{"compound": "PtNiGe", "space_group": "I-4m2", "system": "(100) surface, 3.9 Å film", "method": "DFT-PBEsol", "work function φ [eV]": 4.9}